When Co4Mn4Si7PN16 [P1] is calculated with r2SCAN, the shear modulus is 100 GPa and the Young's modulus is 257 GPa.